First-principles data

With ωB97M-V/SMD//B3LYP-D4, we obtain for the first transition state in the aqueous cleavage of the Ti-O bond of Ti(OH)2F-OTi(OH)3 (a cluster model of TiO2) by H3PO4 (3 further explicit waters, etchant at 1 mol/L, a path on which the metal first binds the new group; at this point: Ti-O forms) a Ti-O Wiberg bond order (bond to the leaving group) of 0.76.